Calculated properties

NbWMo₂ (100) (Immm, no. 71), 7.9 Å film by r²SCAN → E_surf 3.62 J m-2
YNi₂Zn (001) (Pmma, no. 51), 19.6 Å film by GGA-PBEsol → E_surf 1.04 J m-2
CaAuZn₂ (010) (Cmcm, no. 63), 9.9 Å film by HSEsol (remark: doubtful: it includes the strain energy of another functional's geometry) → E_surf 0.75 J m-2
Nb3Al2 (P4/mbm), (100) surface, 7.0 Å film by HSE (remark: doubtful: it includes the strain energy of another functional's geometry) → E_surf 2.74 J m-2
InCrO3 (Pnma), (100) surface, 5.4 Å film by GGA-PBEsol (remark: not the ground state) → E_surf 1.42 J m-2
Y₆In₃O₂ (101) (I4/mmm, no. 139), 9.1 Å film by MS1 (remark: doubtful: it includes the strain energy of another functional's geometry) → E_surf 0.99 J m-2
TaIrSi (110) (Pnma, no. 62), 4.9 Å film by LDA (remark: doubtful: it includes the strain energy of another functional's geometry) → E_surf 2.92 J m-2
Mg₅Pd₄Ni (101) (P4/mmm, no. 123), 11.8 Å film by BEEF-vdW (remark: doubtful: it includes the strain energy of another functional's geometry) → E_surf 1.44 J m-2